First-principles data

Within rVV10, C15b HfNi<sub>5</sub> (remark: doubtful: it includes the strain energy of another functional's geometry) is found to have a formation energy of -0.33 eV per atom.

the Ag<sub>2</sub>SiS<sub>3</sub>(100) surface (Cmc2<sub>1</sub>) (film 5.7 angstroms in thickness) was studied in HSE06, where its surface energy equals 0.14 J/m².